{"formula": "InGaZnO4 (R3m) with Ti on 25% of the Zn sites (3.1×10²¹ cm⁻³)", "case": "crystal with Ga and Zn in separate layers, periodic array of neutral dopants, at the undoped r2SCAN lattice, no spin-orbit coupling", "xc": "TASK on r²SCAN geometries", "remark": "not checked against measurements; dopant states pin the Fermi level, so the carrier count is an estimate; the valence band edge is ill-defined", "mean energy of the second-lowest majority-spin Ti d level in the conduction band (above the valence band edge) [eV]": 6.12, "bottom of the second-lowest majority-spin Ti d level in the conduction band (above the valence band edge) [eV]": 5.50, "top of the second-lowest majority-spin Ti d level in the conduction band (above the valence band edge) [eV]": 7.77, "filling of the second-lowest majority-spin Ti d level in the conduction band [%]": 0.0, "share on Ti of the second-lowest majority-spin Ti d level in the conduction band [%]": 60}